Computed values

| crystal | space group | case | theory | remark | result |
|---|---|---|---|---|---|
| (010)-oriented PtSr$_{6}$ surface | No. 62 | - | r²SCAN | - | H adsorption energy (r2SCAN) -0.755 eV |
| (111)-oriented Pd$_{2}$RuTa surface | No. 123 | - | r²SCAN | - | H adsorption energy (r2SCAN) -0.90 eV; S adsorption energy (r2SCAN) -2.54 eV; r2SCAN adsorption energy of H relative to that of S 1.64 eV |
| (210)-oriented MnPd$_{2}$ surface | No. 62 | - | r²SCAN | - | H adsorption energy (r2SCAN) -0.53 eV; O adsorption energy (r2SCAN) 0.03 eV; r2SCAN adsorption energy of H relative to that of O -0.56 eV |
| (101)-oriented Pd$_{2}$SbSr surface | No. 62 | - | r²SCAN | - | H adsorption energy (r2SCAN) -0.84 eV; E$_{ads}$ of CO (r2SCAN) -1.858 eV; difference in adsorption energy (H minus CO) at the r2SCAN level 1.02 eV |
| (010)-oriented CaSn surface | No. 63 | - | r²SCAN | - | H adsorption energy (r2SCAN) 0.08 eV |
| Pd$_{4}$Si$_{4}$Sr | No. 87 | - | r²SCAN | +0.07 eV on another face | H adsorption energy (r2SCAN) -0.58 eV |
| (001)-oriented Mn$_{4}$N$_{3}$ surface | No. 123 | slab: large | r²SCAN | - | H adsorption energy (r2SCAN) -0.31 eV; N adsorption energy (r2SCAN) 1.32 eV; r2SCAN adsorption energy of H relative to that of N -1.63 eV |
| (101)-oriented Cu$_{2}$PSe$_{4}$ surface | No. 121 | - | r²SCAN | - | H adsorption energy (r2SCAN) -0.089 eV |
| (001)-oriented BiCo$_{13}$La$_{6}$ surface | No. 140 | - | r²SCAN | - | H adsorption energy (r2SCAN) -0.78 eV; O adsorption energy (r2SCAN) -2.92 eV; r2SCAN adsorption energy of H relative to that of O 2.13 eV |
| MgIrGe | Pnma | (101) surface | r²SCAN | - | H adsorption energy (r2SCAN) -0.86 eV; E$_{ads}$ of CO (r2SCAN) -2.139 eV; difference in adsorption energy (H minus CO) at the r2SCAN level 1.28 eV |
| (114)-oriented P$_{3}$Pd$_{4}$Y$_{2}$ surface | No. 119 | - | r²SCAN | - | H adsorption energy (r2SCAN) -0.52 eV; S adsorption energy (r2SCAN) -1.694 eV; r2SCAN adsorption energy of H relative to that of S 1.17 eV |
| (10$\bar{1}$0)-oriented WC-type SeZr surface | - | - | r²SCAN | - | H adsorption energy (r2SCAN) -1.45 eV |
| (210)-oriented CoGeTa surface | No. 62 | - | r²SCAN | - | H adsorption energy (r2SCAN) -0.93 eV; E$_{ads}$ of OH (r2SCAN) -1.21 eV; difference in adsorption energy (H minus OH) at the r2SCAN level 0.28 eV |
| (121)-oriented In$_{3}$Sc$_{2}$ surface | No. 83 | - | r²SCAN | - | H adsorption energy (r2SCAN) -0.77 eV |
| (101)-oriented CFeTh surface | No. 131 | - | r²SCAN | - | H adsorption energy (r2SCAN) -0.77 eV; O adsorption energy (r2SCAN) -2.90 eV; r2SCAN adsorption energy of H relative to that of O 2.14 eV |
| (010)-oriented LiSe$_{8}$V$_{6}$ surface | No. 1 | - | r²SCAN | - | H adsorption energy (r2SCAN) 0.19 eV |